crystal; space group; system; functional; remark; result
BiPd2; Cmc21; -; r²SCAN; -; ΔEf -0.23 eV per atom
Al2As3Ga3Sb2; Cm; Te_As (next to 1 Al and 3 Ga), substitution level 1/9; HSE; doubtful: it includes the strain energy of another functional's geometry; substitution energy 1.21 eV
TiV3; Cmcm; -; GGA-PBEsol; -; lowest optical-branch frequency at the BZ center (negative for an imaginary mode) 80.46 cm⁻¹
MoAl; Fd-3m; (110) surface, 6.5 Å film; HSEsol; doubtful: it includes the strain energy of another functional's geometry; surface energy σ 2.49 J/m²
Li4O4Sn; Cmcm; -; mBEEF; -; ΔEf -2.10 eV per atom
AgS2Y; C2; -; r2SCAN+D3(BJ)-ATM; -; ΔEf -1.63 eV per atom
silver(I,III) oxide; C2/c; -; GGA-PBEsol; doubtful: it relaxed to a cell whose proportions differ from the given one's by over 8%; D(E) averaged from about 0.4 eV below to about 0.4 eV above EF 0.264 states/eV per atom
AgNa2S6Tl3; C2/m; -; GGA-PBEsol; -; Debye temperature ΘD from the average sound velocity 230.2 K
LaMgZn; P-62m; -; r²SCAN; -; V/N 25.3 Å3/atom
Ca2LaIn9; P4/mmm; Cd substituting for In (site 4 of 4), 1 in 18; BEEF-vdW; -; D(E) averaged from about 0.4 eV below to about 0.4 eV above EF 0.519 states/eV per atom
(100) GeHgSe surface; Pmn21; t_film = 11.6 Å; HLE17; -; E_vac − E_CBM 4.89 eV
Zr4PtGa; P4/mcc; -; LDA; doubtful: it includes the strain energy of another functional's geometry; ΔEf -0.62 eV per atom
(110) Mg3SnZn2 surface; P4/mmm; t_film = 4.7 Å; r2SCAN+SOC; -; calculated energy band gap 0.00 eV
BiBrMgS2; -; (100) film, roughly 13 angstroms thick, using the ordered phase's crystallographic axes; GW (G0W0@PBEsol); -; calculated energy band gap 2.43 eV
Sr2NiCu; R3m; -; r2SCAN+rVV10; -; ΔEf -0.02 eV per atom
FeO12Sc4V3; P-1; -; HSE; doubtful: it includes the strain energy of another functional's geometry; energy relative to the composition-weighted average of ScVO3 and ScFeO3 in their Pnma forms 2.082 meV per atom